First-principles data

Compound	Space group	Case	Theory	Result
4H-carborundum	P63mc, no. 186	N_{C}–Va_{C} pair	DFT-HSE06	charge-state transition level (0/−1) referenced to the VBM 2.10 eV; charge-state transition level (0/−1) under the CBM 1.04 eV
tetragonal yttrium oxide fluoride	-	yttrium-site vanadium	DFT-HSE06	charge-state transition level (+2/+1) referenced to the VBM 0.73 eV; charge-state transition level (+2/+1) under the CBM 5.91 eV; charge-state transition level (+1/0) referenced to the VBM 2.43 eV; charge-state transition level (+1/0) under the CBM 4.21 eV; charge-state transition level (0/−1) referenced to the VBM 3.97 eV; charge-state transition level (0/−1) under the CBM 2.66 eV